Simulation summary

PbC4O4(100) surface (I4/mcm) | r²SCAN+rVV10 | IP: 5.88 eV
ordered ZnTe0.8S0.2(11-20) surface (P3m1) | r²SCAN+rVV10 | IP: 5.51 eV